Computed values

Q: What does SevenNet-l3i5 (machine-learned potential) give for Ge₄Se₂STe [Cmmm, no. 65]?
A: The bulk modulus is 51 GPa.

Task: estimate the PBEsol result for SnMg₂SiP₄ [I-4, no. 82].
Answer: bulk modulus 67 GPa

Task: estimate the MACE-MPA-0 (machine-learned potential) result for Sn₃Mn₄Ba₄Ge [I4mm, no. 107] (remark: not the ground state).
Answer: bulk modulus 32 GPa

Task: estimate the PET-MAD-S 1.6 (machine-learned potential) result for Al₄BAs₅ [R3m, no. 160].
Answer: bulk modulus 75 GPa

Task: estimate the PBEsol result for Sn₂MnCr₃ [P4mm, no. 99].
Answer: bulk modulus 195 GPa

Q: What does PBEsol give for GaZrHf [P4/nmm, no. 129]?
A: The bulk modulus is 114 GPa.

Task: estimate the PET-OMat-S (machine-learned potential) result for ZnHgMgTe₃ [Pmm2, no. 25].
Answer: bulk modulus 36 GPa

Task: estimate the N12 result for Al₃Pt₄Ti [I4/mmm, no. 139].
Answer: bulk modulus 196 GPa

Q: What does PBEsol give for Fr₅HBr₄ [I4/m, no. 87]?
A: The bulk modulus is 11 GPa.

Task: estimate the r2SCAN result for YScN₂ [P-3m1, no. 164].
Answer: bulk modulus 187 GPa

Task: estimate the PBEsol result for Y₃La [P-6m2, no. 187].
Answer: bulk modulus 37 GPa

Q: What does PBEsol give for NaInS2 [P-3m1]?
A: The bulk modulus is 51 GPa.

Q: What does PBEsol give for GaB₂N₂P [I-4m2, no. 119]?
A: The bulk modulus is 214 GPa.

Task: estimate the PBEsol result for In₃HgBa [I-4m2, no. 119].
Answer: bulk modulus 42 GPa

Task: estimate the PET-OMat-S (machine-learned potential) result for Al₃RhTi₂ [P3m1, no. 156].
Answer: bulk modulus 111 GPa

Task: estimate the HSE06 result for PtAlSn [F-43m].
Answer: bulk modulus 133 GPa